When neutral Zr on the Co site in Zr3Co2In3 [P31m] (24-atom cell) is calculated with PBEsol, the average DOS within approximately ±0.4 eV of the Fermi level is 0.713 states/eV per atom.